Simulation summary

Calculations on TiNbSnS6 [P-31c] (on the lattice of HfNbSnS6) with HSE06+D3(BJ) yield a calculated bandgap of 0.00 eV.
With hybrid DFT (HSE06), we obtain for Ir₇Hg [Fm3̄m, #225] (in the unit cell of Ir₇In) (remark: doubtful) a DOS near E_F (about ±0.2 eV) of 0.538 states/eV per atom.